DFT results

According to rev-vdW-DF2//r2SCAN+rVV10, the reaction MoCl5 → MoCl4* + Cl* (opening one of the surface's Si-Si bonds) on Si(100)-(2×1), with one H on each dimer atom (1.18 nm² cell) (remark: r2SCAN+rVV10 missed its lab check on barriers; a lower path may exist) has an activation barrier relative to the adsorbed state of 1.18 eV and an apparent activation energy relative to the separated reactants of 0.46 eV. According to ωB97M-V//r2SCAN+rVV10, the reaction O-Si(SiCl3)Cl2* + H2O + H2O → O-Si(SiCl3)Cl(OH)* + HCl + H2O (co-reactant's ligand exchange; following O-H* + Si2Cl6 → O-Si(SiCl3)Cl2* + HCl; the grafted Si is bonded to one O of the surface; SiCl3 = trichlorosilyl) on α-cristobalite SiO2(101) with 4.9 single Si-OH groups per nm² (1.63 nm² surface cell) (remark: r2SCAN+rVV10 missed its lab check on barriers) has an E_a from the adsorbed state of 0.67 eV, a TS energy vs. separated reactants of -0.44 eV, an energy barrier of the reverse surface reaction, from adsorbed products of 0.24 eV and an energetic span of the reaction path, desorption included (largest rise from any state to a later one) of 1.16 eV.